First-principles data

* orthorhombic Al2 Ga2 P1 Sb3 (No. 42): DFT (PBEsol) polycrystalline longitudinal sound velocity 4.745 km s⁻¹, speed of sound (shear waves, polycrystal) 2.694 km s⁻¹, Debye temperature from elastic constants 299.4 K